## sodium barium tantalum oxide (NaBa4Ta3O12) (space group Im-3m), +1.5% shear strain between [110] and [001]
HSE06 results
mean nearest-neighbour (NN) spacing: 2.165 Å
shortest O–neighbor distance in the first coordination shell: 1.888 Å
longest O–neighbour distance in the first coordination sphere: 2.069 Å

## Mg2Zn3Te2O3 (space group P1)
HSE06 results
effective mass of electrons: 0.18 m_0

## NiPt5 intermetallic (space group P4/mmm)
r2SCAN results
remark: doubtful
E_form: -0.06 eV atom⁻¹

## Co6Ag (space group C2/m)
EAM (force field) results
remark: without LO-TO splitting
highest-frequency Γ mode without LO–TO splitting: 286 cm^-1